First-principles data

Calculations on tetragonal ordered Ba₁.₅Sr₀.₅ScNbO₆ (P4mm) with DFT-LDA (remark: doubtful: it includes the strain energy of another functional's geometry) yield a formation energy of -3.41 eV/atom.
With PBE+D3(BJ), we obtain for trigonal ZrTaS₄ (P-3m1) a formation energy of -1.36 eV/atom.
With DFT (PBE), we obtain for monoclinic ordered Si₀.₅Ge₀.₁Sn₀.₄ (Cm) a formation energy of 0.13 eV/atom.
Calculations on trigonal ZrSn₃Se₈ (P-3m1) with PET-MAD-S 1.6+D3(BJ) (machine-learned potential) yield a formation energy of -0.69 eV/atom.
Calculations on monoclinic PdSeS (P2₁/c) with DFT (PBEsol) yield a formation energy of -0.29 eV/atom.
With SevenNet-l3i5 (machine-learned potential), we obtain for monoclinic In₂Ga₃AlN₆ (Cm) a formation energy of -0.44 eV/atom.
Calculations on HfVTe4 (P2/m) with vdW-DF-cx (remark: doubtful: it includes the strain energy of another functional's geometry) yield a formation energy of -0.54 eV/atom.
With MACE-MPA-0 (machine-learned potential), we obtain for orthorhombic SbTaO₄ (Pnna) a formation energy of -2.42 eV/atom.
As measured, GaP (F-43m) has a formation enthalpy of -24 kcal/mol (298 K). Calculations on GaP with SCAN (remark: doubtful: it includes the strain energy of another functional's geometry) yield a formation energy of -0.45 eV/atom.
With DFT (PBE), we obtain for FeCoNi (Imm2) a formation energy of 0.01 eV/atom.
Calculations on trigonal ordered In₀.₅Sc₀.₅N (P3m1) with DFT (PBEsol) yield a formation energy of -0.89 eV/atom.
Calculations on Na4Li2MnCl8 (I4/mmm) with MACE-MPA-0 (machine-learned potential) yield a formation energy of -1.76 eV/atom.
With PBE+D3(BJ), we obtain for SnGe2S3Se3 (P31m) a formation energy of -0.29 eV/atom.
Calculations on trigonal ordered Mg₀.₅Zn₀.₅Se (P3m1) with DFT (PBE) (remark: doubtful: it includes the strain energy of another functional's geometry) yield a formation energy of -0.96 eV/atom.
With DFT-LDA, we obtain for an ultrathin sheet of orthorhombic LaTe₃ (Cmcm) (1-layer) a formation energy of -1.07 eV/atom.
With DFT-LDA, we obtain for In4AsSb3 (Amm2) a formation energy of -0.12 eV/atom.